DFT results

- GaSi$_{3}$O$_{3}$N$_{3}$ (P$\bar{6}$m2, #187): hybrid DFT (HSE06) calculated least direct gap 2.18 eV
- MgBeF4 (I41/amd): hybrid DFT (HSE06) calculated least direct gap 10.26 eV, density 3.11 g/cm³, energy above competing phases 57 meV/atom
- Ac2ScGaO6 (P21/c): hybrid DFT (HSE06) calculated least direct gap 5.84 eV
- LiLaOTe (P4/nmm, #129): hybrid DFT (HSE06) calculated least direct gap 3.12 eV, calculated band gap with spin-orbit coupling 2.66 eV
- CsNa2CuAg2Sb2 (C2/m): hybrid DFT (HSE06) calculated least direct gap 1.00 eV, calculated band gap with spin-orbit coupling 0.83 eV
- MgGaBO$_{4}$ (Imma, #74): hybrid DFT (HSE06) calculated least direct gap 5.29 eV
- TlInO$_{2}$ (R$\bar{3}$m, #166): hybrid DFT (HSE06) calculated least direct gap 2.04 eV, calculated band gap with spin-orbit coupling 1.22 eV
- AgZn$_{2}$GaS$_{4}$ (I$\bar{4}$2m, #121): hybrid DFT (HSE06) calculated least direct gap 2.65 eV, calculated band gap with spin-orbit coupling 2.65 eV, density 4.35 g/cm³, energy above competing phases 8 meV/atom
- MnZrO4 (P2/c): hybrid DFT (HSE06) calculated least direct gap 3.37 eV
- BiMg$_{2}$O$_{2}$(AsO$_{4}$) (Pnma, #62): hybrid DFT (HSE06) calculated least direct gap 4.83 eV, calculated band gap with spin-orbit coupling 4.44 eV
- Li$_{3}$PaSe$_{4}$ (P2/c, #13): hybrid DFT (HSE06) calculated least direct gap 2.30 eV, calculated band gap with spin-orbit coupling 2.12 eV
- LiMg$_{3}$Ga$_{3}$Te$_{8}$ (Pc, #7): hybrid DFT (HSE06) calculated least direct gap 2.45 eV, calculated band gap with spin-orbit coupling 2.09 eV
- Cu3Zn2TaO6 (C2/m): HSEsol calculated least direct gap 2.96 eV, calculated band gap with spin-orbit coupling 2.94 eV, density 7.05 g/cm³, energy above competing phases 46 meV/atom
- Li4AuTa7O22 (R-3): r2SCANh calculated least direct gap 3.08 eV, calculated band gap with spin-orbit coupling 3.06 eV, density 7.64 g/cm³, energy above competing phases 79 meV/atom
- NaSr$_{2}$Si$_{2}$PN$_{6}$ (P2$_{1}$/c, #14): DFT (r2SCAN) calculated least direct gap 3.37 eV
- LiHf6Zr10O29N (P1): DFT (r2SCAN) calculated least direct gap 1.19 eV
- Rb2GdScO4 (P2/c): hybrid DFT (HSE06) calculated least direct gap 4.81 eV, calculated band gap with spin-orbit coupling 4.76 eV
- AgPaO$_{3}$ (Pnma, #62): hybrid DFT (HSE06) calculated least direct gap 3.82 eV, calculated band gap with spin-orbit coupling 3.52 eV
- Zn$_{2}$PI (I$\bar{4}$2d, #122): hybrid DFT (HSE06) calculated least direct gap 2.74 eV, calculated band gap with spin-orbit coupling 2.58 eV, density 4.56 g/cm³, energy above competing phases -12 meV/atom
- monoclinic barium orthotitanate: hybrid DFT (HSE06) calculated least direct gap 5.87 eV
- Zn$_{3}$Mo$_{2}$O$_{9}$ (P2$_{1}$/m, #11): hybrid DFT (HSE06) calculated least direct gap 4.87 eV, calculated band gap with spin-orbit coupling 4.80 eV, density 4.20 g/cm³, energy above competing phases -2 meV/atom
- Ga2Al4O9 (P-3c1): DFT (r2SCAN) calculated least direct gap 5.57 eV
- Li$_{10}$Mg$_{9}$Ta$_{4}$O$_{24}$ (P1, #1): hybrid DFT (HSE06) calculated least direct gap 5.88 eV
- Cd$_{2}$GeSiP$_{4}$ (I$\bar{4}$, #82): hybrid DFT (HSE06) calculated least direct gap 2.09 eV, calculated band gap with spin-orbit coupling 2.09 eV, density 4.27 g/cm³, energy above competing phases 0 meV/atom